HSE06 predicts that defect complex of an oxygen vacancy and an added fluorine atom near the a-HfO2/a-InGa3Zn2O8 heterointerface (distance from interface 1 into the amorphous InGa3Zn2O8: 1.4 Å) (remark: one site in one model; includes a wider rearrangement of the stack; a lower structure may be missing; not checked against measurements) has a F binding energy relative to interstitial F 5.4 Å into a-InGa3Zn2O8, positive if bound, EF at the VBM of a-InGa3Zn2O8 of -2.69 eV, a binding energy (positive if bound) relative to interstitial F 5.4 Å into the amorphous InGa3Zn2O8, Fermi level at mid-gap of amorphous InGa3Zn2O8 of 0.17 eV and an EB, positive when bound, relative to interstitial F 5.4 Å deep in amorphous InGa3Zn2O8, EF = E_CBM of amorphous InGa3Zn2O8 of 0.71 eV.